gas-phase ion-pair formation e⁻ + AsHPh → AsPh⁺ + H⁻ + e⁻ by CCSD(T)//ωB97X-D3(BJ) (remark: not checked against measurements) -> thermochemical onset at 0 K 9.95 eV
Ta-terminated rock-salt TaN(111) / L12 Al3Sc(111) junction, listed from the bottom up, matched at 13:4 surface cells, strained by up to 1.6%, each crystal's close-packed rows turned from the last one's by 14° by r2SCAN + Landauer transport (remark: this method missed its lab check on sharp joins of pure metals; an idealized interface) -> area-specific resistance 2.06 fΩ m², average electron backscattering probability at the interface for incidence from the lower TaN 81.6 %, average electron reflection probability on incidence from the upper Al₃Sc 43.8 %, Landauer conductance divided by cross-sectional area 0.3036 ×10¹⁵ S/m²
O vacancy near the interface of amorphous Al₂O₃ on the (001) surface of bixbyite In₂O₃, 1.9 Å into the amorphous Al2O3 from interface 2, total charge 0, reaction: the O vacancy + H2 → 2 H on its cations by RPBE (remark: one path at one site in one model; may include a change elsewhere in the stack; not checked against measurements) -> E_FS relative to neutral site + H₂(g) 0.04 eV
W(110) with 0.9 Cl per nm² on its terrace, etch step *WOCl + *Cl → WOCl2(g) (the W is an adatom, and takes Cl from the terrace), 1.13 nm² cell by transition-state theory on RPBE//r2SCAN+rVV10 (remark: not checked against measurements; a higher saddle may lie on the way; a lower path may exist; the products lie above the transition state) -> log10 of the rate constant for crossing the barrier (in s⁻¹) at 25 °C -6.5, log10 of the rate constant for crossing the barrier (in s⁻¹) at 250 °C 1.9, log10 of the rate constant for crossing the barrier (in s⁻¹) at 600 °C 6.4
cubic boron phosphide, As interstitial (Asᵢ), charge -1, no free-carrier scattering by PBEsol (partly with r2SCAN force constants) + T-matrix and Boltzmann transport (remark: the same calculation in r2SCAN missed its lab check on dopants that give free carriers; from a small supercell, whose images affect the defect strongly) -> lattice heat conductivity for 1 × 10¹⁷ defects per cubic centimetre at room temperature 488 W/mK, phonon heat conductivity for 1 × 10¹⁸ defects per cubic centimetre at room temperature 440 W/mK, lattice thermal conductivity (LTC) with 1 × 10^19 defects/cm^3 at room temperature 295 W/mK, 300 K lattice thermal conductivity at a defect density of 1E20 cm-3 128 W/mK
reaction SbOBr₃(g) → SbBr₃(g) + O(g) by PBE0-D3(BJ)//ωB97X-D3(BJ) (remark: not checked against measurements) -> bond dissociation energy (BDE) at 0 K 2.25 eV
amorphous mixed oxide of indium, gallium and zinc in the atomic proportions 1:1:2, O atom (bonded to 2 Ga and 1 Zn; 3.11 Å from the defect) at an O vacancy (charge 0; the missing O was bonded to 1 In and 2 Ga; nearest metals Ga at 1.5 Å, Ga at 1.6 Å, In at 2.3 Å, Zn at 3.1 Å and Ga at 3.4 Å) by HSE06 on r2SCAN geometries (remark: such values missed their lab check; a learned potential made the glass) -> ¹⁷O quadrupole coupling C_Q (eQV_zz/h) 3.95 MHz
polar Pca2₁ phase of ZrO₂ with 6.25 cat.% Al and compensating vacancies on 1.56% of O sites, (111) film at +1% biaxial strain, one quasi-random Zr30Al2O63 cell, uniform polarization reversal with oxygen crossing the cation planes, through Pbcm by DFT-LDA (remark: not checked against measurements) -> energy barrier to polarisation reversal, ΔE_b 138.4 meV per formula unit, energy offset of the reversed-polarization state from the starting state, without dopant migration 18.2 meV per formula unit, spontaneous polarization P_s (half the switched charge along c) 73.4 μC/cm2
MoSi₂(101̄1) surface reaction CH₃CH₂CH₂* → CH₃CHCH₂* + H* (hexagonal crystal structure, Si-terminated slab) by optB88-vdW//rev-vdW-DF2 (remark: not checked against measurements) -> reaction energy with each species adsorbed separately -0.13 eV
α-quartz SiO₂(0001) slab terminated with 9.7 fluorine atoms per nm², etch step (*O)2SiF2 + HCl(g) → (*O)SiClF2 + *OH (HCl breaking the Si-O back bond), 1.44 nm² cell by rev-vdW-DF2//r2SCAN+rVV10 (remark: r2SCAN+rVV10 missed its lab check on barriers) -> intrinsic activation barrier (referenced to the adsorbed reactants) 1.35 eV, transition state energy E_TS referenced to the free reactants 1.18 eV, backward barrier 0.58 eV, largest energy rise from any state to a later one on the reaction profile (overall barrier) 1.35 eV
gaseous MoFCl2⁺, triplet, cation of: dichlorofluoromolybdenum by ωB97X-D3(BJ) -> net atomic charge of molybdenum in the Hirshfeld scheme 1.00 e, net atomic charge of fluorine in the Hirshfeld scheme -0.10 e, partial charge per Cl atom (Hirshfeld) 0.05 e, integrated spin density on the Mo atom (Hirshfeld partitioning) 1.77, integrated spin density on the F atom (Hirshfeld partitioning) 0.00, Hirshfeld spin population on each Cl atom 0.12
interstitial B at the metastable form of the coincidence interface of Al-terminated θ-CuAl2(001) with N-terminated WC-type TaN(0001), one solute atom per 1.08 nm², matched at 3:15 surface cells, rotated by 15°, TaN strained by 0.1% and -3.7% by DFT (PBEsol) (remark: the same calculation in r2SCAN missed its lab check; an idealized interface, with no sites tried inside the TaN; the clean interface may be only metastable; a lower structure may exist; the fracture surfaces are metastable; the conductor would break within itself first) -> change in Griffith work of interfacial separation per solute atom (Rice-Wang, negative if embrittling), solute on the TaN fracture surface -2.46 eV
carbon (Fd3̄m), Cu on a lattice site (CuC), charge -1, spin 1, about C2v symmetry, nucleus: Cu with 8 C at 1.76 to 2.49 Å, part of the defect and with the most spin by DD-PBE0 on HSE06 geometries (remark: transition-metal guests' couplings missed their lab check; much of the isotropic part may be the PAW potential's error; the orbital term is left out, and may be large) -> A_iso(⁶³Cu) -90.6 MHz
atomic carbon overlayer on the iridium (111) surface, 1.03 nm² cell by rev-vdW-DF2 (remark: a forced packing, past saturation) -> mean formation energy per adsorbate at 15.5 per nm², against CH₄(g) and H₂(g) 3.20 eV
gaseous MoMeCl⁻, sextet, anion of: chloro(methyl)molybdenum by B2GP-PLYP-D3(BJ)//ωB97X-D3(BJ) -> E_elec(S = 3/2) − E_elec(S = 5/2) 0.61 eV
cleavage of adsorbed SiHOC(CF₃)(CHC(CF₃)(O)) into surface-bound hexafluoroacetylacetonate and SiH on the (111) face of copper, hfac: hexafluoroacetylacetonate by r2SCAN+rVV10//rev-vdW-DF2 (remark: the same calculation in rev-vdW-DF2 missed its lab check) -> forward activation barrier from the adsorbed reactant 0.72 eV
a-InZnO (In:Zn = 1:2), H atom (neighbours Zn at 1.76 Å (which has 4 O), Zn at 1.77 Å (5 O); nearest O at 2.29 and 2.39 Å) with the most spin in its sphere at an O vacancy holding two H (charge +1; as two H on metals; the missing O was bonded to 2 In and 2 Zn; nearest metals Zn at 1.9 Å, In at 2.1 Å, In at 2.3 Å, Zn at 3.0 Å and Zn at 3.4 Å) by LAK on r2SCAN geometries (remark: a learned potential made the glass; this form is never the stable one in HSE06) -> ¹H isotropic hyperfine parameter a 756 MHz, ¹H HFCC (smallest-magnitude principal component) 754 MHz, intermediate-magnitude principal value of the ¹H hyperfine tensor 756 MHz, principal ¹H hyperfine coupling constant of greatest magnitude 757 MHz
perovskite SrTiO3 with 1 Ba for Sr in 4 formula units, (110) film at +2% biaxial strain, space group Pm by DFT (PBEsol) (remark: not checked against measurements; for one orientation of the dopants) -> strain energy relative to the unstrained cell 40.9 meV per formula unit, mean biaxial stress (negative if compressive) 5.2 GPa
amorphous mixed oxide of indium, gallium and zinc in the atomic proportions 1:3:6, Ga atom (with a share of the trapped electrons; neighbours O at 1.91, 1.92 and 1.96 Å; nearest metal Zn at 2.49 Å; 1.54 Å from the defect) at an O vacancy holding one H (charge -1; as H on metal; the missing O was bonded to 1 Ga and 2 Zn; nearest metals Ga at 1.5 Å, Zn at 1.7 Å, Zn at 1.8 Å, Zn at 2.7 Å and Ga at 3.3 Å) by HSE06 ΔSCF on r2SCAN geometries (remark: not checked against measurements; a learned potential made the glass; metals trap two of the electrons, and in HSE06 such forms are almost never as stable as charge +1; without the cell's charged background, about 0.2 eV higher per unit of positive charge) -> ΔE_B(Ga 2p) with respect to the pristine-film Ga average -0.52 eV
the aqueous equilibrium [MoO2(C3H2O4)(OH)(H2O)]⁻ ⇌ [MoO3(C3H2O4)(H2O)]²⁻ + H⁺, ligand, in any protonation state: malonate by ωB97M-V/SMD//B3LYP-D4 with 12 explicit outer waters plus a DLPNO-CCSD(T) correction found without them (remark: the same calculation in ωB97M-V/SMD missed its lab check; the method's mean absolute error on like measurements is 1.9 log units) -> pK_a at 25 °C 1.6
CF₂/C54-TiSi₂(001), clean surface, coverage 0.64 per nm², reacted: split into CF (on Si and Ti) and F (on Ti), 1 C-F bond opened by r2SCAN+rVV10 (remark: not checked against measurements; the thin slab distorts; the surface is metastable, as it has a lower form; other products may be lower) -> reactive chemisorption energy, gas-phase reference (negative = exothermic) -5.50 eV
aqueous reaction H2O + H15FOSi10 (SMILES O[Si]1(F)[SiH]2[SiH2][SiH]3[SiH2][SiH]([SiH2]2)[SiH2][SiH]1[SiH2]3) → H17FO2Si10 (SMILES O[Si](O)(F)[SiH]1[SiH2][SiH]2[SiH2][SiH2][SiH2][SiH]([SiH2]2)[SiH2]1), undissociated molecules at 1 mol/L in pure water, no explicit solvent by r2SCAN-D4/SMD//B3LYP-D4 (remark: checked against only a few measurements) -> Gibbs free energy change for the reaction at 25 °C -75.4 kJ mol⁻¹
gaseous WCl5(SH)⁻, doublet, anion of: pentachloro(sulfanyl)tungsten by ωB97X-D3(BJ) -> highest Hirshfeld spin population among the chlorine atoms 0.08, Hirshfeld spin population on the sulfanyl ligand 0.01
bare RuAl (110) substrate, C atom (bonded to 3 H, and to Al and 2 Ru of the surface) of intact adsorbed CH3, coverage 1.00 per nm² by r2SCAN+rVV10 -> shortest C-H bond distance 1.10 Å, length of the longest carbon–hydrogen bond 1.12 Å, C–Al bond length to the surface 2.26 Å, C–Ru bond length to the surface 2.28 Å, Δz above the uppermost heavy atom of the adsorbate-free surface 1.7 Å